r2SCAN+rVV10 gives the ligand transfer F* + AlCl(CH3)2 → Cl* + AlF(CH3)2, which hands Cl to the added Zr atom (originally bonded to 6 F) on β-ZrF4(100) decorated with a single ZrF4 unit (1.54 nm² cell) (remark: not checked against measurements) an energy of adsorption before the reaction step (negative if bound) of -1.64 eV, a reaction energy from the separated reactants to the separated products of 0.15 eV, an energy change from the separated reactants to the products as adsorbed, desorption not included of -1.89 eV and an E_des(product) of 2.04 eV.
RPBE//r2SCAN+rVV10 gives the etch step Cl2(g) → Cl (on 1 Al) + Cl (on 1 O) (Cl2 breaking its Cl-Cl bond) on clean α-Al2O3(1-102) surface (1.22 nm² cell) (remark: not checked against measurements) an energy change on adsorption of the intact reactant (negative if bound) of -0.18 eV and a reaction energy from separated reactants to product of 0.22 eV.
rev-vdW-DF2//r2SCAN+rVV10 predicts that the ligand transfer F* + TiCl4 → Cl* + TiFCl3, which hands Cl to a top Al atom (originally bonded to 5 F; already with 1 Cl in place of as many F) on α-AlF3(01-12), five-coordinated site (1.92 nm² cell) (remark: not checked against measurements) has an energy of adsorption before the reaction step (negative if bound) of -1.25 eV.
rev-vdW-DF2//r2SCAN+rVV10 predicts that the reaction Ga(CH3)3(g) → Ga(CH3)2* + CH3* (dissociative adsorption; Ga(CH3)2 goes to the N atom and CH3 to the Ga atom) at two bonded surface atoms (bare Ga and bare N) on adsorbate-free GaN(10-10) with one Sc incorporated in the top layer at the closest like site not bonded to the reaction center (1.32 nm² cell) (remark: not checked against measurements) has an energy of adsorption before reaction, with negative values for bound states of -1.70 eV and a reaction energy relative to the separated reactants of -2.26 eV.
r2SCAN+rVV10 predicts that the reaction In-O-H* + Ti(OMe)4 → In-O-Ti(OMe)3* + MeOH (next cycle's ligand exchange; following O-H* + InMe3 → O-InMe2* + CH4 and then O-InMe2* + H2O → O-InMe(OH)* + CH4 and then O-InMe(OH)* + H2O → O-In(OH)2* + CH4; the grafted In is bonded to one O and one OH of the surface) on α-cristobalite SiO2(101) with a single-silanol surface concentration of 4.9 × 10¹⁴ cm⁻² (1.63 nm² cell) (remark: not checked against measurements; the starting surface has a lower form) has an energy change on reactant adsorption (adsorbed minus separated) of -2.12 eV, a reaction energy from separated reactants to separated products of -0.47 eV, an overall reaction energy at the most favourable site found (isolated reactants → isolated products) of -0.93 eV, a net energy change for adsorption plus surface reaction, starting from separated reactants and excluding product desorption of -1.67 eV and a ΔE_des (gaseous product) of 1.20 eV.
RPBE//r2SCAN+rVV10 predicts that the reaction O-Y(C5H5)2* + H2O → O-Y(C5H5)(OH)* + CpH (co-reactant's ligand exchange; following O-H* + YCp3 → O-Y(C5H5)2* + CpH; the grafted Y is bonded to one O and one OH of the surface) on hydroxylated bixbyite Y2O3(111) with 3.1 bridging OH/nm² (1.94 nm² cell) (remark: not checked against measurements) has an energy of adsorption before reaction, with negative values for bound states of -0.54 eV, a reaction energy from separated reactants to separated products of -0.57 eV, a reaction energy from separated reactants to separated products, best site found of -0.75 eV, an E_rxn with the gaseous product still adsorbed, relative to the separated reactants of -0.15 eV and an energy required to desorb the gaseous product of -0.42 eV.
HSE06-D3(BJ)//r2SCAN+rVV10 predicts that the etch step O3(g) → O (on 1 Se) + O2 (near the surface, with no covalent bond to it) (O3 breaking its O-O bond) on ML WSe2 (1.51 nm² cell) (remark: not checked against measurements; its electronic state is in doubt) has an energy of adsorption before the reaction step (negative if bound) of -0.18 eV and a reaction energy from the separated reactants to the product of -1.50 eV.
HSE06-D3(BJ)//r2SCAN+rVV10 gives the etch step H2O2(g) → H2O (near the surface, with no covalent bond to it) + O (on the site's own Si and its neighbour Si), with the surface's Si-Si parted (the first reaction of H2O2 near the Si-Si back bond of (*Si)(*SiH)2SiF) on H-Si(110) surface with each top Si atom singly terminated (1.25 nm² cell) (remark: not checked against measurements) an energy change on adsorption of the intact reactant (negative if bound) of -0.23 eV and a reaction energy from separated reactants to product of -4.96 eV.
r2SCAN+rVV10 gives the etch step (*N)SiF3 + Cl(g) → *N• + SiClF3(g) (Cl• breaking the last Si-N back bond, from the Si side; once the site has reacted with 2 HF) on (0001) face of beta-Si3N4 bearing 6.0 fluorine atoms and 6.0 NH per square nanometer (1.50 nm² cell) (remark: not checked against measurements; without the halogen atom's spin-orbit coupling) an energy of adsorption before the reaction step (negative if bound) of -0.61 eV, a reaction energy from the separated reactants to the separated products of 0.01 eV and an energy change from the separated reactants to the products as adsorbed, desorption not included of -0.39 eV.
rev-vdW-DF2//r2SCAN+rVV10 predicts that the etch step (*Ge)(*GeCl)(*Si)SiCl + H(g) → Si-H-Ge, with the radical bridging the two atoms whose bond has parted (H• breaking the Si-Ge back bond, from the Si side) on Si0.5Ge0.5(100)-(2×1), with one Cl on each dimer atom (1.22 nm² cell) (remark: not checked against measurements; one random arrangement of the alloy) has an energy of adsorption before the reaction step (negative if bound) of -0.07 eV.
rev-vdW-DF2//r2SCAN+rVV10 predicts that the etch step Cl2(g) → Cl (on its neighbour Ge) + Cl (on the site's own Ge), with the surface's Ge-Ge (the named bond) parted (the first reaction of Cl2 near the Ge-Ge chain bond of (*Ge)(*GeF)GeF2; once the site has reacted with 1 F2) on Ge(110) capped by a monolayer of F, one on each topmost Ge (1.36 nm² cell) (remark: not checked against measurements) has an energy of adsorption before the reaction step (negative if bound) of -0.29 eV and a reaction energy from the separated reactants to the product of -2.08 eV.
r2SCAN+rVV10 predicts that the reaction AsH3(g) → AsH2* + H* (dissociative adsorption; AsH2 goes to the Ga atom and H to the Bi atom) at two bonded surface atoms (bare Ga and bare Bi) on clean GaAs(110) (1.35 nm² cell) (remark: not checked against measurements) has an energy of adsorption before reaction, with negative values for bound states of -0.65 eV and a reaction energy relative to the separated reactants of -0.10 eV.